Computed values

La3Ni2Ga3 (space group P-62m) | r2SCAN | DOS at the Fermi level 0.77 per eV per atom
Zr₂PdSi₂ (space group C2/m) | r2SCAN | DOS at the Fermi level 0.42 per eV per atom
La4InGe (space group P21/m) | r2SCAN | DOS at the Fermi level 0.62 per eV per atom
Ba₄Bi₅As₂ (space group P2/m) | r2SCAN+rVV10 | DOS at the Fermi level 0.38 per eV per atom
La₃FeBi (space group P6₃/mmc) | r2SCAN+rVV10 | DOS at the Fermi level 0.69 per eV per atom
ScHf2Co (space group Pnma) | r2SCAN | DOS at the Fermi level 0.87 per eV per atom
Ba₂PtBi₃ (space group Fmmm) | r2SCAN+rVV10 | DOS at the Fermi level 0.51 per eV per atom
In₇Ga₂Bi₂ (space group C2/m) | r2SCAN | DOS at the Fermi level 0.42 per eV per atom
RuBrCl₂ (space group Ama2) | r2SCAN+rVV10 | DOS at the Fermi level 0.58 per eV per atom
Ce₄Pd₁₀In₂₁ (space group C2/m) | r2SCAN | DOS at the Fermi level 0.34 per eV per atom
ScNiGe (space group Pnma) | r2SCAN | DOS at the Fermi level 0.43 per eV per atom
Mo₄BeB₃ (space group Pmm2) | r2SCAN | DOS at the Fermi level 0.40 per eV per atom
LiMgPtSb (space group F-43m) | r2SCAN | DOS at the Fermi level 0.080 per eV per atom
LaPd4Cu2 (space group I4/mmm) | r2SCAN | DOS at the Fermi level 0.38 per eV per atom
ZrMn₁₁B (space group P1) | r2SCAN | DOS at the Fermi level 0.42 per eV per atom
Sc₄CoRh (space group C2/c) | r2SCAN | DOS at the Fermi level 0.63 per eV per atom